{"compound": "TiNb3C2N2", "space_group": "R3m, #160", "method": "PBEsol", "heat of formation [eV atom⁻¹]": -1.09}